Calculated properties

## ordered Mg0.5Zn0.5O (R3m, no. 160), (11-20) surface, thickness t = 8.2 Å
PBE results
specific surface energy: 1.09 J m-2

## alpha-Ti, (0001) surface, thickness t = 18.6 Å
RPBE results
remark: doubtful: it includes the strain energy of another functional's geometry
specific surface energy: 1.87 J m-2
observed: Ti (P63/mmc): mean surface energy = 1.7 J/m²

## ordered In0.25Al0.75 (Pmmm, no. 47), (110) surface, thickness t = 4.8 Å
PET-OMat-S (machine-learned potential) results
specific surface energy: 0.58 J m-2

## eta-AuSn4 (Ccce, no. 68), (001) surface, thickness t = 13.3 Å
PBEsol results
specific surface energy: 0.72 J m-2